Simulation summary

## monoclinic HfO<sub>2</sub>, Va<sub>O</sub>–Nb<sub>Hf</sub> center, on the O site with 3 Hf neighbours at a mean 2.08 Å, net spin 1 μB at charge +2 and 0 μB at charge +1
DFT-r2SCAN results
ΔQ in the one-dimensional configuration coordinate diagram (+2/+1): 3.17 amu^½ Å
max. atomic displacement, +2/+1: 0.15 Å

## beta-Si<sub>3</sub>N<sub>4</sub> (P6<sub>3</sub>/m), Va<sub>Si</sub>–Va<sub>N</sub> center, on the N site with 3 Si neighbours at a mean 1.73 Å, net spin 0 μB at charge -1 and 1 μB at charge -2, in a metastable form at charge -1
DFT-r2SCAN results
remark: a lower electronic state was found; one charge is never the lowest (negative U)
ΔQ in the one-dimensional configuration coordinate diagram (-1/-2): 0.48 amu^½ Å
max. atomic displacement, -1/-2: 0.04 Å

## Si, H<sub>i</sub>–Ag<sub>Si</sub> center, net spin 2 μB at charge 0 and 1 μB at charge -1
DFT-HSE06 results
remark: the spin is unsure
ΔQ in the one-dimensional configuration coordinate diagram (0/-1): 3.04 amu^½ Å
max. atomic displacement, 0/-1: 0.36 Å

## GaN, Va<sub>Ga</sub>–Mn<sub>Ga</sub> center, net spin 5 μB at charge 0 and 4 μB at charge -1
HISS results
remark: the spin is unsure
ΔQ in the one-dimensional configuration coordinate diagram (0/-1): 1.83 amu^½ Å
max. atomic displacement, 0/-1: 0.12 Å

## α-quartz SiO2 (P3221), Ir on Si's site, net spin 1 μB at charge +2 and 0 μB at charge +1
HISS results
ΔQ in the one-dimensional configuration coordinate diagram (+2/+1): 4.03 amu^½ Å
max. atomic displacement, +2/+1: 0.33 Å

## 4H-SiC, Ni<sub>i</sub> center, net spin 1 μB at charge +1 and 0 μB at charge 0
DFT-HSE06 results
ΔQ in the one-dimensional configuration coordinate diagram (+1/0): 1.24 amu^½ Å
max. atomic displacement, +1/0: 0.13 Å